DFT results

Calculations on one impact of a neutral 25 eV Xe atom on a-SiO2 surface with 4.1 Si-CH3 moieties per nm² (incidence along the normal, b = 1.28 Å to H at height 1.7 Å above the top and b = 1.40 Å to C at height 0.8 Å above the top, aimed 0.1 Å from the highest Si atom, slab at 0 K, depths referenced to the host's highest atom, positive below, negative above) with r2SCAN molecular dynamics (remark: the total energy wasn't well conserved; one trajectory, not a mean; a learned potential made the glass) yield a projectile kinetic energy at 64.3 fs of 9.50 eV, a projectile kinetic energy at 74.8 fs of 3.85 eV, a projectile kinetic energy at 155.8 fs of 0.26 eV, a projectile kinetic energy at 236.5 fs of 0.92 eV, a projectile kinetic energy at 357.6 fs of 1.43 eV and a projectile kinetic energy at 438.6 fs of 1.56 eV.
With r2SCAN molecular dynamics, we obtain for one impact of a neutral 5 eV O atom on β-Si3N4(0001) (clean, reconstructed surface) (normally incident, aimed 1.78 Å from N at depth 0.8 Å and 0.46 Å from Si at depth 1.9 Å, substrate temperature 0 K, depths relative to the highest substrate atom, negative above it) (remark: the total energy wasn't well conserved; one trajectory, not a mean) a projectile kinetic energy at 54.7 fs of 1.72 eV, a projectile kinetic energy at 68.2 fs of 1.88 eV, a projectile kinetic energy at 82.1 fs of 1.30 eV, a projectile kinetic energy at 103.3 fs of 0.86 eV, a projectile kinetic energy at 165 fs of 0.07 eV and a projectile kinetic energy at 207.1 fs of 0.02 eV.